DFT results

1. KCaPS4 (P2_1): GGA-PBE E_f -1.15 eV atom⁻¹
2. Sr2HfZrO6 (P2_1/c), spin polarization neglected: r²SCAN E_f -3.62 eV atom⁻¹